compound & system & method & remark & result \\
\hline
amorphous SiO2 with 4.1 OH per nm² & gain peak (mostly the C-H stretch of CH2 bonded to C and N; the higher in wavenumber of 2 such) in the infrared difference spectrum (after less before, reacting groups only, field normal to the surface, 20 cm-1 line width) of the step O-H* + SiMe3(NC4H8) → O-SiMe2(NC4H8)* + CH4, 1.5 nm² cell & r2SCAN+rVV10 & such values missed their lab check in r2SCAN+rVV10; one small patch, and a learned potential made the glass; the product may have lower forms & harmonic wavenumber 3020 cm^-1 \\
otherwise adsorbate-free β2(2×4) InAs(001) & reaction H* + H* → H2(g) (recombinative desorption) at a threefold atom at the trench's edge and the dimer atom that it bears (In-H and As-H), 2.96 nm² surface cell & transition-state theory on HSE06-D3(BJ)//r2SCAN+rVV10 & r2SCAN+rVV10 missed its lab check on barriers & log₁₀ of the first-order rate constant for barrier crossing at 400 °C, in s⁻¹ 2.1; log₁₀ of the first-order rate constant for barrier crossing at 550 °C, in s⁻¹ 4.2; log₁₀ of the first-order rate constant for barrier crossing at 700 °C, in s⁻¹ 5.6 \\